surface reaction Ta(CH3)3Cl2* → Ta(CH3)2Cl2* + CH3* on the N termination of ε-phase TaN(10-11); harmonic transition-state theory on RPBE//rev-vdW-DF2 (remark: it probably has a faster way to split; further bonds break past the saddle); log10 of the forward rate constant in s⁻¹ (200 °C) 13.0; log10 of the forward rate constant in s⁻¹ (300 °C) 13.1; log10 of the forward rate constant in s⁻¹ (400 °C) 13.1; log10 of the backward rate constant in s⁻¹ (300 °C, per site at unit coverages) 3.7; log10 of the reaction probability per collision from the gas (300 °C) 0.0
reaction CrF3(g) → CrF2(g) + F(g); CCSD(T)//ωB97X-D3(BJ) (remark: not checked against measurements); bond dissociation energy at 0 K 4.70 eV
clean (110) surface of molybdenum, reaction MoO2Cl2 → MoO2Cl* + Cl* at a full inhibitor layer of HCOOH (bound by HCOOH → CHO2* + ½ H2; 7.2 per nm²), surface cell area 1.54 nm²; r2SCAN+rVV10; Bader charge of the reacting Cl atom at the transition state -0.62 e
OH-terminated amorphous TiO2 (4.1 OH nm⁻²), bis(ethylcyclopentadienyl)ruthenium adsorbed on a full inhibitor layer of acetylacetone (enol) (bound by Hacac + OH* → C5H7O2* + H2O; 2.0 per nm²), supercell area 1.46 nm², p_gas = 10 Pa; transition-state theory on HSE06-D3(BJ)//r2SCAN+rVV10 (remark: not checked against measurements; one patch of a glass that a learned potential made; with estimated vibrations); log10 of the equilibrium fractional coverage by the intact molecule, ignoring reactions (250 °C) -2.8
elementary step Mo(NH)Cl2* → MoCl2* + NH* on the Mo/N termination of β-Mo2N(001); RPBE//rev-vdW-DF2; activation barrier from the adsorbed reactant 1.06 eV
a-InGaZnO4 obtained at a quenching rate of 270 K ps⁻¹, O atom (bonded to 2 In and 1 Zn at 1.96 to 2.10 Å), quenched structure 8, no defects; LAK on r2SCAN geometries (remark: such values missed their lab check; a learned potential made the glass); quadrupole coupling C_Q of ¹⁷O 5.34 MHz
amorphous 1:1:2 indium-gallium-zinc oxide, O atom (of a hydroxyl; neighbours Ga at 2.07 Å (which has 5 O), In at 2.21 Å (6 O), In at 2.46 Å (5 O); H at 0.986 Å; 0.99 Å from the defect) at interstitial H (charge -1; as a hydroxyl; nearest metals Ga at 2.5 Å, In at 2.7 Å, Ga at 2.8 Å, In at 3.0 Å and Zn at 3.1 Å); LAK on r2SCAN geometries (remark: such values missed their lab check; a learned potential made the glass; the structure isn't a minimum in HSE06; metals trap two of the electrons, and in HSE06 such forms are almost never as stable as charge +1; includes a lasting rearrangement of the glass); quadrupole coupling C_Q of ¹⁷O -5.20 MHz; field-gradient asymmetry η 0.42
GaN in P63mc, wurtzite structure, in compression along [0001], other stresses relaxed; r²SCAN; true compressive stress (at 0.8% compressive strain) 2.84 GPa; true compressive stress (at 2% compressive strain) 7.08 GPa; true compressive stress (at 4% compressive strain) 14.1 GPa; true compressive stress (at 6% compressive strain) 21.0 GPa; true compressive stress (at 8% compressive strain) 26.4 GPa; true compressive stress (at 10% compressive strain) 30.8 GPa
the reaction SiH2CH3* → SiHCH3* + H* on W(110); r2SCAN+rVV10//rev-vdW-DF2 (remark: not checked against measurements); reaction energy (each species adsorbed separately) -0.45 eV
H-transfer step from adsorbed HCOO to the Cu(111) surface, HCOO* → CO2* + H*; harmonic transition-state theory on RPBE//rev-vdW-DF2; log10 of the forward rate constant in s⁻¹ (200 °C) 4.9; log10 of the forward rate constant in s⁻¹ (300 °C) 6.4; log10 of the forward rate constant in s⁻¹ (400 °C) 7.6; log10 of the backward rate constant in s⁻¹ (300 °C, per site at unit coverages) 2.2
AlH(CH3)2I(a) → AlH(CH3)2(a) + I(a) on the Al-terminated (001) face of θ-CuAl2; harmonic transition-state theory on RPBE//rev-vdW-DF2; log10 of the forward rate constant in s⁻¹ (200 °C) 10.8; log10 of the forward rate constant in s⁻¹ (300 °C) 11.0; log10 of the forward rate constant in s⁻¹ (400 °C) 11.2; log10 of the backward rate constant in s⁻¹ (300 °C, per site at unit coverages) 11.1
MoOF3⁻ + F dissociation channel of electron attachment to an isolated MoOF4 molecule; PBE0-D3(BJ)//ωB97X-D3(BJ) (remark: not checked against measurements); thermochemical threshold energy at 0 K 2.02 eV
amorphous 5:1:3 indium-gallium-zinc oxide, quenched structure 2, no defects; r2SCAN ΔSCF (remark: such values missed their lab check; a learned potential made the glass); change in the mean binding-energy difference O 1s less In 3d (relative to crystalline In2O3) 0.01 eV; change in the mean binding-energy difference O 1s less Ga 2p (relative to crystalline β-Ga2O3) -0.42 eV; change in the mean binding-energy difference O 1s less Zn 2p (relative to crystalline ZnO) -0.59 eV
gas-phase reaction Rh(Me-amd)3 + H2 → RhH(Me-amd)2 + HMe-amd, Me-amd: N,N'-dimethylacetamidinato; PBE0-D3(BJ) (remark: not checked against measurements); reaction enthalpy at 298 K 33.1 kJ/mol; reaction entropy at 298 K and 1 bar 65 J/(mol K)
an O vacancy with added H near the interface of amorphous Al2O3 on amorphous In3GaZn2O8, 1.3 Å into the amorphous In3GaZn2O8 from interface 1; HSE (remark: one site in one model; a nearby site is lower; a lower state of another sort isn't counted; a lower structure may be missing; the passivant doesn't stay bonded at the defect; not checked against measurements); binding energy (positive if bound) relative to a free H atom (charge +2 before and after) 2.20 eV
beta-Si3N4 in P63/m, B on Si's site next to C on N's site, charge +1, spin 1/2, on the N site with 3 Si at a mean 1.73 Å, about C1 symmetry, nucleus: N with 3 Si at 1.73 to 1.74 Å, 2.77 Å from the atom with the most spin; HSE; principal ¹⁴N hyperfine value (smallest in size) 7.04 MHz; principal ¹⁴N hyperfine value (middle in size) 7.13 MHz; principal ¹⁴N hyperfine value (largest in size) 14.1 MHz; core-polarization part of the isotropic ¹⁴N hyperfine coupling -2.07 MHz
β-ZrF4(100) with one ZrF4 adunit, reaction Zr* + F* + C2H6(g) → Zr(C2H5)* + HF(g) at the added Zr atom (originally bonded to 6 F), 1.54 nm² supercell; HSE06-D3(BJ)//r2SCAN+rVV10 (remark: not checked against measurements); reaction energy of the ligand's uptake 1.95 eV
OH-terminated amorphous HfO2 (6.7 OH nm⁻²), reaction [C2H5S]* + HfCp(NMe2)3 → NMe2* + [C2H5S]Hf(C5H5)(NMe2)2 (HfCp(NMe2)3 = (cyclopentadienyl)tris(dimethylamido)hafnium) at a full inhibitor layer of ethanethiol (bound by EtSH + OH* → C2H5S* + H2O; 3.3 per nm²), less one molecule per cell,, surface cell area 1.19 nm²; rev-vdW-DF2//r2SCAN+rVV10 (remark: not checked against measurements; a lower path may exist; from a constrained structure, not a true saddle; one patch of a glass that a learned potential made; the products lie above the transition state); transition-state energy (relative to the separated reactants) -0.07 eV
gas-phase dissociative ionization e⁻ + Et2S → CH3CH2SCH2⁺ + CH3 + 2 e⁻, parent molecule: diethyl sulfide; r2SCAN-D4//ωB97X-D3(BJ) (remark: not checked against measurements); thermochemical threshold energy at 0 K 10.03 eV
gas-phase reaction B(OtBu)3 → B(OH)(OtBu)2 + Me2C=CH2; CCSD(T)//PBE0-D3(BJ) (remark: not checked against measurements); activation enthalpy at 298 K (one step) 249.3 kJ/mol
gas-phase DEA channel CF3CH2CH3 + e⁻ → CF3CH2 + CH3⁻, parent molecule: 1,1,1-trifluoropropane; ωB97M-V//ωB97X-D3(BJ) (remark: not checked against measurements); thermochemical threshold energy at 0 K 3.95 eV
hydroxylated α-cristobalite SiO2(101) (4.9 OH/nm², single silanols), etch step (*O)2SiF2 + H2O(g) + H2O(g) → (*O)SiF2(OH) + *OH + H2O(g) (H2O breaking the Si-O back bond, with a second H2O as the proton's relay; once the site has reacted with 1 HF), cell area 1.63 nm²; r2SCAN+rVV10; change in the cell's outward dipole (after the step, with any gaseous product gone, from the surface before the step) 0.20 e Å
gas-phase reaction MoOCl4 + Si(OOH)(OSiH3)3 → Mo(OOSi(OSiH3)3)(OH)Cl4, second reactant: a molecular model of a hydroperoxide; surface modeled: silica; transition-state theory with Eckart tunneling on PW6B95-D3(BJ)//ωB97X-D3(BJ) (remark: not checked against measurements; another of the model's groups binds in the highest saddle, which may lie too low); log10 of the rate constant in cm³ molecule⁻¹ s⁻¹ (100 °C, high-pressure limit) -29.6; log10 of the rate constant in cm³ molecule⁻¹ s⁻¹ (200 °C, high-pressure limit) -27.2; log10 of the rate constant in cm³ molecule⁻¹ s⁻¹ (300 °C, high-pressure limit) -25.5; log10 of the rate constant in cm³ molecule⁻¹ s⁻¹ (400 °C, high-pressure limit) -24.3
aqueous cleavage of the Sn-O bond of Sn(OH)3-OGa(OH)2(H2O) (a cluster model of an oxide of In, Ga, Zn or Sn, such as IGZO or ITO) by F⁻, with 3 extra explicit water molecules and 1 M etchant, route where the new group first attaches to the metal; LC-ωPBE-D3(BJ)/SMD//B3LYP-D4 (remark: this method missed its lab check; includes the metal's uptake of water; the metal may hold too few waters; forms with a further bridge, which can be much lower, were left out); Gibbs energy of the reactant complex relative to the separated reactants (25 °C) -57.3 kJ/mol; Gibbs energy of the first transition state relative to the separated reactants (Sn-F forms and H transfer, 25 °C) -20.8 kJ/mol; Gibbs energy of the intermediate relative to the separated reactants (with the bond whole and a new group other than water on the metal, 25 °C) -74.5 kJ/mol; Gibbs energy of the second transition state relative to the separated reactants (Sn-O breaks, 25 °C) -27.3 kJ/mol; Gibbs energy of the product complex relative to the separated reactants (25 °C) -59.9 kJ/mol